First-principles data

A two-dimensional crystal of TaMoReS6 was studied in HSEsol, where its theoretical largest energy gap near the Fermi level equals 1.562 eV and its theoretical energy of the lowest unoccupied state relative to the highest occupied state equals 1.562 eV.
A neutral Tl vacancy in Tl3TaS3Se (R3m) (32-atom cell, from the pure elements) was studied in DFT (r2SCAN), where its E_form equals 2.08 eV.
Ba3MgO (#221) was studied in r2SCAN+rVV10, where its density of states within about 0.4 eV of the Fermi energy equals 0.867 states/eV per atom.
layered LiRhO2 (11-20) (#166) (9.1 Å thick film) was studied in rSCAN (remark: doubtful: it includes the strain energy of another functional's geometry), where its surface energy γ equals 2.27 J/m^2.
Within DFT (r2SCAN), AgNi4Sn (#216) is found to have a density of states within about 0.4 eV of the Fermi energy of 1.035 states/eV per atom.
Mn substituting for Fe in V6FeIr (Pm-3) (1 in 4) was studied in r2SCAN+rVV10, where its density of states within about 0.4 eV of the Fermi energy equals 0.723 states/eV per atom.
Within HISS, a (11-20) film of LaTaSi3 (about 9 Å thick (on the ordered crystal's own axes), with Sn for the outermost Si) is found to have a workfunction of 4.29 eV.
The point defect C_S (next to 2 Ag and 2 Ge) in Ag2GeS3 (#8) (substituted fraction x = 1/18) was studied in hybrid DFT (HSE06), where its length of lattice vector a equals 7.024 Å, its lattice constant b equals 11.87 Å, its c-axis lattice parameter equals 6.308 Å, its average nearest-neighbor distance at the 4-coordinate dopant site equals 2.071 Å and its relative variation of the volume per atom equals -3.492 %.
In2HfSiO7 (010) (#8) (8.8 Å thick film) was studied in hybrid DFT (HSE06), where its electron affinity (EA) equals 3.63 eV.
Mg4Hg4SeSTe6 (Cm) was studied in PET-OMat-S (machine-learned potential), where its V/N equals 33.5 Å^3/atom.
As substituting for Nb in ferroelectric LiNbO3 (R3c) (1 in 8) was studied in r2SCAN+D3(BJ) (remark: doubtful: it includes the strain energy of another functional's geometry), where its energy of substitution equals 6.15 eV.
Within PET-OMAD-S (machine-learned potential), ordered InAs0.8Sb0.2 (#44) is found to have a V/N of 29.4 Å^3/atom.
The point defect V_Ga^× (next to 3 N and 1 P) in Ga5AlN3P3 (#8) (36-atom simulation cell, with respect to the elemental phases) was studied in DFT (PBEsol), where its E_form equals 4.09 eV.
Within DFT (PBEsol), a (10-10) surface slab of Zr3C2N (t_film ≈ 8 Å, surface ∥ parent {211}_cubic, outermost C → Si) is found to have a mean nearest-neighbour distance of 2.275 Å, a thickness between the outermost atoms of 8.736 Å and a nearest-neighbour distance from a substitution site to the rest of the slab of 2.766 Å.
Ga2GeS (110) (#122) (15.8 Å thick film) was studied in DFT (PBEsol), where its electron affinity (EA) equals 4.06 eV.
Within PBEsol+D3, the point defect V_In^× (site 3 of 6) in ordered In0.75Ga0.25Te0.375Se0.625 (#156) (48-atom simulation cell, with respect to the elemental phases) (remark: doubtful: it includes the strain energy of another functional's geometry) is found to have an E_form of 3.34 eV.
PtNiF2 (#166) was studied in HSE12, where its theoretical energy gap equals 0.00 eV.
SrMgIrO6 (11-20) (#149) (7.8 Å thick film) was studied in hybrid DFT (HSE06), where its theoretical energy gap equals 0.00 eV.
Within DFT-LDA, Ca substituting for Ru in CsCl-type RuSi (Pm-3m) (1 in 16) is found to have a density of states within about 0.4 eV of the Fermi energy of 0.263 states/eV per atom.
Within HSE03, a two-dimensional crystal of Nb3S4 (#164) (2-layer-thick film) is found to have a theoretical energy gap of 0.00 eV. Experiment gives bulk Nb3S4 (P63/m) a band gap of 0 eV (a metal, no gap).
Within SevenNet-l3i5 (machine-learned potential), Cs2TeI4 (#139) is found to have a lowest optical-branch frequency at the BZ center (negative for an imaginary mode) of 23.91 cm⁻¹.
AcScTeO6 (11-20) (#149) (8.0 Å thick film) was studied in DFT (PBEsol), where its ionization energy equals 6.59 eV.
Within r2SCAN+D3(BJ)-ATM, the point defect H_i^× in Ca4Sb2S (#122) (28-atom simulation cell, with respect to the elemental phases) is found to have an E_form of 0.51 eV.
Pt2Pd5 (001) (#12) (6.1 Å thick film) was studied in r2SCAN+SOC, where its workfunction equals 4.75 eV.
Cu2Pd3O8 (#44) was studied in DFT-LDA (remark: doubtful: it includes the strain energy of another functional's geometry), where its formation energy from the elements equals -0.64 eV/atom.
Within DFT-LDA, Pb substituting for Ga (site 2 of 5) in In3Ga5As7Sb (P1) (1 in 10) is found to have a theoretical energy of the lowest unoccupied state relative to the highest occupied state of 0.000 eV.
Within DFT (r2SCAN), the point defect Na_Ca in BaCaZnIn (#216) (substituted fraction x = 1/8) (remark: doubtful) is found to have an energy of substitution of 0.85 eV.
The point defect As_Hg in stannite Cu2HgGeS4 (substituted fraction x = 1/4) was studied in DFT-LDA (remark: doubtful), where its net magnetic moment of the simulation cell (spin only) equals 0.004 Bohr magnetons and its largest on-site spin moment equals 0.001 Bohr magnetons.
Within hybrid DFT (HSE06), Nb2RhCo2 (100) (#127) (6.7 Å thick film) is found to have a theoretical energy gap of 0.00 eV.
Within DFT (PBEsol), Bi substituting for Cu in Cu6MnO8 (I4/mmm) (1 in 12) is found to have a density of states within about 0.4 eV of the Fermi energy of 0.419 states/eV per atom, a DOS spin polarization near EF of 13.08 % and a net magnetic moment of the simulation cell (spin only) of 5.942 Bohr magnetons.
A neutral Ni vacancy (next to 2 Co, 4 Ni and 6 Pt) in CoPt4Ni3 (C2/m) (24-atom cell, from the pure elements) was studied in DFT (r2SCAN), where its E_form equals 1.11 eV.
The point defect V_In^× in Mg2TiRh4In (#123) (32-atom simulation cell) was studied in LDA (VWN), where its density of states within about 0.4 eV of the Fermi energy equals 0.419 states/eV per atom.